Simulation summary

Formula; Symmetry; System; Functional; Computed band gap [eV]
TaNbW₂S₈; P1; ε_biax = -3% in the (100) plane; r²SCAN+D3(BJ); 0.00
W3TaS4Se4; P3m1; -; DFT (PBE); 0.00
CaH2GeO4; I-42d; -; vdW-DF-cx; 4.39
Cs₃Sr; Pm3̄m; -; DFT (r2SCAN); 0.00